Computed values

compound	symmetry	case	functional	remark	result
L12 FeNi3	#221	Cu at the Ni position, 1 out of 24	DFT-PBEsol	-	a-axis lattice constant 3.491 Å; avg. dopant–NN distance (12 neighbors) 2.481 Å; per-atom volume change ΔV/V_0 0.294 %
ZnRhZrMg	#216	neutral Zn-site vacancy, 32-atom supercell	DFT-PBEsol	-	average DOS within approximately ±0.4 eV of the Fermi level 0.704 states/eV per atom
WNbTe4	#164	neutral Te-site vacancy (site 4 of 4), 48-atom supercell	r2SCAN+SOC	doubtful: the cells may differ in a second way, such as a distortion that only some of them made, so their differences needn't come from the stated change	average DOS within approximately ±0.4 eV of the Fermi level 0.331 states/eV per atom
TiVRhGa	F-43m	Ag substituting for Rh, 1 in 8	r2SCAN+rVV10	-	energy of substitution 3.29 eV
LuLiTe2 (11-20) surface	#164	film thickness 8.4 Å	DFT-r2SCAN	-	ionization potential 5.59 eV
ferroelectric lithium metatantalate	#161	Ga at the Ta position, doped with 12.5% gallium	r2SCAN+D3(BJ)-ATM	-	total spin magnetic moment of the cell 2 μ_B; highest spin moment of any atom 0.559 μ_B
Fe3V2Ta	#123	-	PET-OMat-S (machine-learned potential)	-	ΔH_f -0.15 eV/atom
Zn2Cd3Te5	#8	-	HISS	-	directionally averaged hole effective mass (harmonic mean) 0.243 mₑ
CrTi3N4 (11-20) surface	#166	film thickness 4.5 Å	DFT-r2SCAN	-	net magnetization 0.56 μB per atom
Pd5Hf3 (110) surface	#123	film thickness 9.6 Å	r2SCAN+D3(BJ)-ATM	-	average DOS within approximately ±0.2 eV of the Fermi level 0.589 states/eV per atom
YPd7Si2	I4/mmm	-	SevenNet-l3i5 (machine-learned potential)	-	Hill shear modulus 48.34 GPa; modulus of elasticity (Hill average) 131.1 GPa; elastic stiffness constant C11 208.8 GPa; elastic stiffness constant C12 136.8 GPa; elastic stiffness constant C13 113.8 GPa; elastic stiffness constant C33 222.3 GPa
In2Rh	#225	-	DFT (LDA)	-	ΔH_f -0.32 eV/atom